O on the N site in Ti₃CN₂ (space group No. 164) (sublattice concentration 1/8) was studied in DFT (LDA), where its density of states within about 0.4 eV of the Fermi level equals 0.395 states/eV per atom.
C substituting for N in rock-salt TiN (space group Fm-3m) (1 in 16) was studied in DFT-r2SCAN (remark: doubtful: it includes the strain energy of another functional's geometry), where its substitution energy equals 1.5 eV.
Within DFT-PBE, the (010) surface of NiSi (space group Pmmn) (16.3 Å film) is found to have a density of states within about 0.2 eV of the Fermi level of 0.302 states/eV per atom.
Within r2SCAN+D4, S (space group No. 152) is found to have a calculated widest gap near the Fermi level of 2.797 eV and a calculated gap between filled and empty levels of 2.797 eV. As measured, S (Fddd) has a band gap of 2.65 eV (direct).